Calculated properties

When a Zn atom (bonded to 4 O; 3.98 Å from the defect) at an O vacancy (charge 0; the missing O was bonded to 4 Zn; nearest metals Zn at 1.5 Å, Zn at 1.5 Å, Zn at 1.9 Å, Zn at 2.4 Å and Zn at 3.4 Å) in a-GaZnO (Ga:Zn = 1:5) is calculated with DFT-r2SCAN (remark: not checked against measurements; a learned potential made the glass; with the core hole its sign may differ), the Zn 1s binding energy shift in the initial-state approximation, relative to the Zn mean in the pristine film is 0.23 eV and the initial-state Zn 1s core-level binding energy shift relative to the same atom in the defect-free structure is -0.06 eV.
When a Zn atom (bonded to 3 O; to 4 O without the defect; 2.49 Å from the defect) at an O vacancy (charge +2; the missing O was bonded to 1 Ga and 3 Zn; nearest metals Zn at 2.5 Å, Zn at 2.7 Å, Zn at 2.8 Å, Zn at 2.9 Å and Ga at 3.0 Å) in a-GaZnO (Ga:Zn = 1:2) is calculated with DFT-r2SCAN (remark: not checked against measurements; a learned potential made the glass; includes a lasting rearrangement of the glass; without the cell's charged background, about 0.2 eV higher per unit of positive charge; with the core hole its sign may differ), the Zn 1s binding energy shift in the initial-state approximation, relative to the Zn mean in the pristine film is 0.10 eV and the initial-state Zn 1s core-level binding energy shift relative to the same atom in the defect-free structure is -0.14 eV.
We ran DFT-r2SCAN on a Zn atom (bonded to 4 O; 3.44 Å from the defect) (the higher in shift of 2 such) at an O vacancy holding two H (charge +2; as one H on metal and a hydroxyl; the missing O was bonded to 2 Ga and 1 Zn; nearest metals Zn at 1.7 Å, Ga at 1.8 Å, Ga at 3.0 Å, Ga at 3.1 Å and Ga at 3.6 Å) in a-GaZnO (Ga:Zn = 1:1) (remark: not checked against measurements; a learned potential made the glass; includes a lasting rearrangement of the glass; without the cell's charged background, about 0.2 eV higher per unit of positive charge; with the core hole its sign may differ) and found that its Zn 1s binding energy shift in the initial-state approximation, relative to the Zn mean in the pristine film is 0.13 eV and its initial-state Zn 1s core-level binding energy shift relative to the same atom in the defect-free structure is 0.00 eV.
We ran DFT-r2SCAN on a Zn atom (bonded to 4 O; 3.50 Å from the defect) at an O vacancy (charge 0; the missing O was bonded to 1 In, 1 Ga and 2 Zn; nearest metals Zn at 1.6 Å, Zn at 1.7 Å, In at 2.2 Å, Ga at 2.4 Å and Zn at 2.8 Å) in amorphous 1:3:6 indium-gallium-zinc oxide (remark: not checked against measurements; a learned potential made the glass; with the core hole its sign may differ) and found that its Zn 1s binding energy shift in the initial-state approximation, relative to the Zn mean in the pristine film is -0.28 eV and its initial-state Zn 1s core-level binding energy shift relative to the same atom in the defect-free structure is -0.01 eV.